DFT results

Compound  Space group  System  Theory  Remark  Result
CsMnBr3 (cesium manganese bromide)  P6_3/mmc  (10-10)-oriented surface, film 13.1 angstroms in thickness  hybrid DFT (HSE06)  not the ground state  calculated band gap 4.0 eV
BaNi4O8 (barium nickel oxide)  R-3m  silicon dopant on an oxygen site (site 1 of 2), 1 out of 16  r²SCAN+rVV10  doubtful: it includes the strain energy of another functional's geometry  substitution energy -3.1 eV
Mg3InLa2PtLi  Cm  -  hybrid DFT (HSE06)  -  density of states within about 0.4 eV of the Fermi level 0.511 states/eV per atom
Hf2PdSi2  Immm  (100) surface, 3.8 Å film  hybrid DFT (HSE06)  -  calculated band gap 0.0 eV
Ca2YAu2AgIn3  Amm2  (010)-oriented surface, film 20.3 angstroms in thickness  AM05  doubtful: it includes the strain energy of another functional's geometry  surface energy 1.1 J/m2
Y5GaAl4  P4/mmm  -  DFT (PBEsol)  -  elastic constant C33 86.10 GPa; elastic constant C44 66.98 GPa; Poisson's ratio (Hill average) 0.274; longitudinal speed of sound in a polycrystal 5.056 km/s; transverse speed of sound in a polycrystal 2.819 km/s; elastic Debye temperature 331.1 K
Co2AsTe2  P6_3/mmc  -  HSE06+D3(BJ)  -  density of states within about 0.2 eV of the Fermi level 0.228 states/eV per atom
Ba2SbTe5  I4mm  arsenic dopant on an antimony site, 1 out of 4  optB88-vdW  doubtful: it includes the strain energy of another functional's geometry  substitution energy 0.2 eV
CaSiO3-walstromite  -  hydrogen dopant on an oxygen site (site 1 of 9), 1 out of 36  DFT (PBEsol)  -  lattice constant a 6.653 Å; lattice constant b 6.681 Å; lattice constant c 9.354 Å; mean distance from the doped site to its nearest neighbour 1.516 Å; change in volume per atom 0.818 %
intermetallic WPtAu  P4/nmm  (100)-oriented surface, film 4.2 angstroms in thickness  HSEsol  doubtful: it includes the strain energy of another functional's geometry  surface energy 2.5 J/m2
MgBe2N2  P-3m1  (10-11) surface, 13.6 Å film  HISS  doubtful: it includes the strain energy of another functional's geometry  surface energy 1.2 J/m2
intermetallic TaNbIn  I4mm  -  optB86b-vdW  -  density of states within about 0.2 eV of the Fermi level 0.752 states/eV per atom; mean Fermi velocity 3.653 10⁵ m/s
ZrNbCAs  P-3m1  (11-20)-oriented surface, film 6.7 angstroms in thickness  HSE12s  doubtful: it includes the strain energy of another functional's geometry  surface energy 2.4 J/m2
CdSn7O8 (cadmium tin oxide)  P4mm  -  HISS  -  density of states within about 0.4 eV of the Fermi level 0.098 states/eV per atom
intermetallic SrMg4Ag2  P4_2/mnm  (001)-oriented surface, film 6.8 angstroms in thickness  hybrid DFT (HSE06)  -  calculated band gap 0.0 eV
In6Ga2NAs7  P1  -  hybrid DFT (HSE06)  doubtful: the gap is so narrow that the bands may be crossed or inverted  calculated band gap 0.1 eV
wurtzite-stannite Cu2CdSiS4  -  tantalum dopant on a cadmium site, 1 out of 4  MS-PBEl  -  net spin moment of the cell 1 μB; largest spin moment on one atom 0.640 μB
Ti3Ag3S8  R-3m  neutral S vacancy (next to 1 Ag and 3 Ti), 28-atom cell  DFT (r2SCAN)  -  mean outward shift of the defect site's first shell of neighbours 0.365 Å; largest shift of a host atom 0.655 Å
HfZrN (hafnium zirconium nitride)  P3m1  fluorine dopant on a nitrogen site, 1 out of 9  hybrid DFT (HSE06)  doubtful: it includes the strain energy of another functional's geometry  substitution energy 0.2 eV
intermetallic YZr11  P6/mmm  neutral zirconium vacancy defect (next to 2 Y and 10 Zr), 36-atom supercell  DFT (PBEsol)  -  density of states within about 0.4 eV of the Fermi level 1.303 states/eV per atom
TiCoAl  Cmcm  neutral Ti vacancy, 36-atom cell  hybrid DFT (HSE06)  -  density of states within about 0.4 eV of the Fermi level 0.395 states/eV per atom
Ta5W  Cmmm  (010) surface, 20.8 Å film  DFT (r2SCAN)  -  density of states within about 0.2 eV of the Fermi level 1.107 states/eV per atom
YNbSi (yttrium niobium silicide)  P4/nmm  (100)-oriented surface, film 5.9 angstroms in thickness  DFT (PBEsol)  -  density of states within about 0.2 eV of the Fermi level 1.199 states/eV per atom
Rb2TiBr4I2  C2/m  -  PET-OMAD-S (machine-learned potential)  -  volume 34 Å³/atom